Computed values

## substrate-free ZrO2 film 6 cation layers thick, cut parallel to the (-111) plane of the monoclinic P21/c crystal, 2 H2O per side, doping 2 Gd_Zr and 1 V_O per 44 Å² cell, dopants far from both faces in the middle layers
r2SCAN on r2SCAN+rVV10 geometries results
remark: not checked against measurements
dopant formation energy with bixbyite Gd2O3 as source and monoclinic ZrO2 as sink: 0.693 eV per Gd

## free-standing (101) slab of tetragonal (P42/nmc) HfO2 with 6 cation layers, hkl with respect to a = 3.6 Å, b = 3.6 Å, c = 5.2 Å, both faces with 2 adsorbed H2O, 2 Gd on Hf sites and 1 O vacancy per 45 Å² supercell, dopants at the film centre
r2SCAN on r2SCAN+rVV10 geometries results
remark: not checked against measurements; the doped film is only metastable
dopant formation energy with bixbyite Gd2O3 as source and monoclinic HfO2 as sink: -0.429 eV per Gd